We ran DFT-r2SCAN on Ni4SiGe3 (Pm, #6) (+1% biaxial strain in the (001) plane) and found that its near-Fermi-level density of states (DOS, window half-width ≈ 0.2 eV) is 0.281 states/eV per atom, its strain-induced change in total energy is 1.990 meV/atom and its average in-plane stress (σxx + σyy)/2 (tensile > 0) is 2.459 GPa.